Computed values

TaMo (C2/m), (010) surface, 6.8 Å film / HISS+SOC / density of states within about 0.2 eV of the Fermi energy: 0.640 states/eV per atom
MgLu2Ge2 (P4/mbm), (100) surface, 14.1 Å film / DFT (LDA) / density of states within about 0.2 eV of the Fermi energy: 0.381 states/eV per atom